First-principles data

With DFT-LDA, we obtain for cubic CaSiO3 perovskite (Pm-3m) (+2% [001] uniaxial strain, lateral dimensions fixed) (remark: without LO-TO splitting) a top optical phonon of 754 cm⁻¹.
Calculations on Cd5ZnSSe5 (R3) (+1% biaxial strain in the (0001) plane, other dimensions held) with Stillinger-Weber (force field) yield an energy relative to the unstrained cell of 2.233 meV/atom and a mean in-plane stress, positive in tension of 1.341 GPa.
With rev-vdW-DF2, we obtain for HfTeCl2 (R3m) an energy of formation of -1.09 eV per atom.
With PET-OMAD-S+D3(BJ) (machine-learned potential), we obtain for orthorhombic HgO (biaxial ε∥ = +2%, (001) plane) (remark: without LO-TO splitting) a top optical phonon of 584 cm⁻¹.